DFT results

When B on As's site in α-As2Te3 (C2/m) (on the 4i site with 6 Te neighbours at a mean 2.88 Å) is calculated with HSE06 (remark: this charge state isn't settled), the distance from the B atom to its nearest neighbour, Te (charge 0) is 2.24 Å and the displacement of the B atom from the lattice site (charge 0) is 1.09 Å.